Formula  Space group  Case  Theory  Density of states within about 0.4 eV of the Fermi level [states/eV per atom]
La5P4S  C2/m  Se substituting for P (site 1 of 2), 1 in 12  r2SCAN  0.274
Au6AgSn  P-6m2  Ag_i^{0}, supercell size: 24 atoms  TM  0.272